Simulation summary

At the DFT-r2SCAN level, Ti2Co4InAl [P4/mmm] (remark: doubtful: two programs disagree under PBEsol) shows a real part of the complex refractive index at 589 nm of 4.447 and a k at 589 nm of 3.110. At the DFT-HSE06 level, cubic Ba2BiTaO6 (at 5 GPa) shows a CBM effective mass of 0.76 m_0. According to MACE-MPA-0 (machine-learned potential), ordered AlP0.4Sb0.6 [Imm2] (remark: without LO-TO splitting) has a highest-frequency Γ mode without LO–TO splitting of 387 cm-1. At the AM05 level, Fe2In3 [P-3m1] shows a density of electronic states g(E) within roughly 0.2 eV on either side of the Fermi level of 0.567 states/eV per atom, a spin polarization near the Fermi level of -48.34 % and a largest on-site spin moment of 2.214 μB. According to SevenNet-0+D3(BJ) (machine-learned potential), Ga4TeSeS2 [P1] (remark: without LO-TO splitting) has a highest-frequency Γ mode without LO–TO splitting of 293 cm-1. According to sX-LDA, MgAg2GeSe4 [Fmm2] has a computed band-gap energy of 1.0 eV. At the DFT-PBEsol level, LaPdP [P6_3/mmc] shows a c33 of 139.7 GPa, a c44 of 44.00 GPa, a Hill-averaged Poisson ratio of 0.314, a longitudinal sound speed in the polycrystalline material of 4.887 km s⁻¹, a transverse wave speed cT in a polycrystalline solid of 2.546 km s⁻¹ and a θD from elastic constants of 310.4 K. According to DFT-PBEsol, BaCu2SiTe4 [I222] has a computed band-gap energy of 0.0 eV. At the DFT-r2SCAN level, CuCoCl3I [P1] (remark: doubtful: it includes the strain energy of another functional's geometry) shows a formation enthalpy of -0.7 eV per atom. According to DFT-r2SCAN, BaCaSeTe [P2/m] (Pm order with 67% unlike pairs) has a cell volume per atom of 35 Å³ per atom. According to TM, Rh2SiAs [Pmc2_1] (remark: doubtful: it includes the strain energy of another functional's geometry) has a formation enthalpy of -0.7 eV per atom. At the PBE0 level, LaCrCl2F4 [I4/mmm] (spins alternating (110) planes) shows a magnetic moment of 0.0 Bohr magnetons per atom. According to DFT-r2SCAN, TaRh [P4/mmm] has a compression modulus of 257 GPa. According to DFT-PBEsol, ordered SnSe0.75Te0.25 [Cmmm] has a cell volume per atom of 27 Å³ per atom. At the rVV10 level, C8H8OSe2 [P-1] (at 1 GPa) shows a hole effective mass mh* harmonically averaged over directions of 2.205 m_0. According to DFT-r2SCAN, Sc2VPO8 [I-4m2] (at 6 GPa) has a CBM effective mass of 1.57 m_0. At the BEEF-vdW level, C6N6Se3 [P21/m] shows a hole effective mass mh* harmonically averaged over directions of 0.711 m_0. At the G0W0+BSE level, LaNaSeSO8 [P3m1] (remark: doubtful) shows a lowest direct exciton binding energy of 2.084 eV, an E_opt (first bright exciton) of 6.444 eV and a n(589 nm) with excitonic effects of 1.621. According to r²SCAN+D3(BJ), C2H6N10S2 [P-1] (-0.5% biaxial strain in the (001) plane) has a computed band-gap energy of 2.5 eV. At the DFT-PBEsol level, TiMoTaO6 [P-31c] (-1.5% uniaxial strain along [11-20]) shows a largest on-site spin moment of 2.066 μB, an energy difference ΔE with respect to the unstrained lattice of 2.135 meV atom⁻¹ and an axial stress under uniaxial loading (tensile positive) of -3.891 GPa. According to B1WC, M-type lutetium tantalate [C2/c] has a computed band-gap energy of 5.5 eV. According to vdW-DF, SrNbNO2 [I4/mcm] has a cell volume per atom of 14 Å³ per atom. According to DFT-r2SCAN, K4ThS4 [C2/m] has a cell volume per atom of 33 Å³ per atom. According to DFT (LDA), Ca3Ag2Ga [P4/mmm] (-1% biaxial strain in the (100) plane) has a density of electronic states g(E) within roughly 0.2 eV on either side of the Fermi level of 0.618 states/eV per atom. According to r²SCAN+SOC, Hf4Zr4Mo3WIr4 [P-43m] (-1.5% biaxial strain in the (001) plane) has a density of electronic states g(E) within roughly 0.4 eV on either side of the Fermi level of 0.717 states/eV per atom, an energy difference ΔE with respect to the unstrained lattice of 9.461 meV atom⁻¹ and an average in-plane normal stress (+ tensile, − compressive) of -5.825 GPa. According to DFT-HSE06, Hf2IrGa3 [R-3m] has a density of electronic states g(E) within roughly 0.2 eV on either side of the Fermi level of 0.361 states/eV per atom. According to rMS-RPBEl, W8SiC3 [R-3m] has a cell volume per atom of 13 Å³ per atom. According to MACE-MPA-0 (machine-learned potential), CuTa2W5 [Pm] has a frequency of the lowest Γ-point optical mode (negative values denote imaginary frequencies) of 80.44 cm-1. According to DFT-PBEsol, LiCa5Zn5Sn [Imm2] has a cell volume per atom of 23 Å³ per atom. According to SevenNet-0 (machine-learned potential), MoCu3Al6 [P3m1] has a compression modulus of 98 GPa. At the PBEsol+SOC level, Ta2W3Co4 [P-3m1] shows a magnetic moment of 0.7 Bohr magnetons per atom. At the DFT-r2SCAN level, SrSn2Te3 [P-3m1] shows a hole effective mass mh* harmonically averaged over directions of 0.174 m_0, a GH of 25.22 GPa, a Young's modulus E in the Hill approximation of 62.62 GPa, a c11 of 71.15 GPa and a c12 of 17.96 GPa.